DFT results

| Compound | Symmetry | Theory | Remark | Enthalpy of formation [eV per atom] |
|---|---|---|---|---|
| In6P5As | R3 | SevenNet-0 (machine-learned potential) | - | -0.21 |
| Ca1 O6 Sr1 V2 | P4/mmm | PBEsol | doubtful: it includes the strain energy of another functional's geometry | -3.07 |
| Sc2GaAlN4 | P3m1 | MACE-MPA-0 (machine-learned potential) | - | -1.28 |
| Ga1 O3 Sc1 | R32 | LDA | doubtful: it includes the strain energy of another functional's geometry | -2.96 |